r²SCAN on HSE06 geometries predicts that Ag_In in cubic In2O3 (charge +1, spin 1/2, on the In site with 6 O at a mean 2.18 Å, about Ci symmetry, nucleus: In with 6 O at 2.12 to 2.26 Å, 3.34 Å from the atom with the most spin, mean of 2 alike) (remark: the isotropic part lacks core polarization) has an isotropic part of the ¹¹⁵In hyperfine interaction of -14.8 MHz and an axial hyperfine parameter b for indium-115 (with A∥ = a + 2b) of 0.07 MHz.